DFT results

Crystal, Symmetry, Case, Theory, DOS near EF (about ±0.4 eV) [states/eV per atom]
Ti2MnIr2CuGa2, P-4m2, "Zn atom occupying a Ga lattice site (Zn_Ga), 1 out of 8", r2SCAN+SOC, 0.374
Pt4Cu3Sn, I4/mmm, "neutral vacancy on the Cu sublattice (V_Cu) (next to 4 Cu and 8 Pt), supercell of 32 atoms", HSEsol, 0.282
Y4GeBiSe2, P2/m, "Pb atom occupying a Bi lattice site (Pb_Bi), 1 out of 4", PBEsol, 0.275
MgSc2Sn, P4/mmm, "Sb atom occupying a Sn lattice site (Sb_Sn), 1 out of 8", GAM, 1.010